Calculations on SrOs2O6 (#162) with DFT (LDA) (remark: doubtful: it includes the strain energy of another functional's geometry) yield a formation enthalpy of -1.79 eV/atom.

With DFT-r2SCAN, we obtain for InGa3Al4Sb7As (#1) a formation enthalpy of -0.26 eV/atom.

With vdW-DF-cx, we obtain for Br substituting for S (site 1 of 3) in HfSnS3Se (Imm2) (1 in 12) a calculated HOMO-LUMO gap of 0.000 eV.

Calculations on a gold atom occupying an iridium lattice site (AuIr) (site 2 of 3) in WIr2Rh (#38) (1/16 substitution) with SG4 yield a DOS near EF (about ±0.4 eV) of 0.634 states/eV per atom.

Calculations on a neutral Al vacancy (next to 6 Al, 3 Cu, 2 Ni and 3 Pt) in PtNiCuAl3 (P3m1) (36-atom cell, from the pure elements) with DFT-r2SCAN (remark: doubtful) yield a defect formation energy of 1.08 eV.

With DFT-PBEsol, we obtain for the (110) face of FeCoNi4 (#25) (4.0 Å thin film) a DOS near EF (about ±0.2 eV) of 1.280 states/eV per atom and a maximum local spin moment of 2.858 μB.

With DFT-HSE06, we obtain for the (100) surface of Ga2MnWO8 (Cmmm) (9.5 Å film) (remark: doubtful: it includes the strain energy of another functional's geometry) a surface energy per unit area of 1.67 J m-2.

With HSE12s, we obtain for a neutral Te-on-Se antisite (site 2 of 2) in Pt3TeSSe4 (P3) (27-atom cell) a DOS near EF (about ±0.4 eV) of 0.142 states/eV per atom.

With r2SCAN+rVV10, we obtain for a neutral germanium-on-aluminum antisite (GeAl) (next to 1 Al and 2 Ge) in Sr3Al2SnGe (#44) (35-atom supercell, referenced to the pure elements) (remark: doubtful: it includes the strain energy of another functional's geometry) a defect formation energy of -0.20 eV.

With DFT-PBEsol, we obtain for a hydrogen atom occupying an oxygen lattice site (HO) in zinc-blende ZnO (1/16 substitution) (remark: doubtful) an energy of substitution of 4.13 eV.

With r2SCAN+D3(BJ)-ATM, we obtain for the (100) face of Rh5Ge3 (#55) (10.8 Å thin film) a DOS near EF (about ±0.2 eV) of 0.633 states/eV per atom.

Calculations on a neutral B interstitial in SiO2 (P1) (24-atom cell) with DFT-HSE06 yield a calculated widest DOS gap near the Fermi level EF of 3.606 eV, a calculated HOMO-LUMO gap of 2.796 eV, a M_tot per cell of 1 μB and a maximum local spin moment of 0.167 μB. Measurements on undoped SiO2 (amorphous, fused silica) find a band gap of 9.0 eV (298 K).

With DFT-PBEsol, we obtain for Be substituting for Bi in rhombohedral BiFeO3 (R3c) (1 in 8) a M_tot per cell of 0.978 μB and a maximum local spin moment of 3.342 μB.

With HSEsol, we obtain for a neutral iridium vacancy (VIr) (site 3 of 4) in Sc2ZrIr9 (#123) (simulation box of 24 atoms) a DOS near EF (about ±0.4 eV) of 0.654 states/eV per atom.

Calculations on TiIrCoAl (F-43m) with PBEsol+DMFT yield a highest long-lived on-site d-electron moment in the paramagnetic (PM) phase of 0.695 μB and a maximum instantaneous local moment of a d shell of 1.543 μB.

Calculations on the (11-20) face of BaPdO3 (#186) (11.3 Å thin film) with DFT (LDA) yield an IP of 4.91 eV.